First-principles data

PBE0-D3(BJ)//ωB97X-D3(BJ) gives the gas-phase reaction MoCp2 + Si(NH2)4 → MoH(NHSi(NH2)3)Cp2 (second reactant: a molecular model of an amino group; surface modeled: silicon nitride) (remark: not checked against measurements) an enthalpy change of the reaction at 298 K of -54.1 kJ mol⁻¹.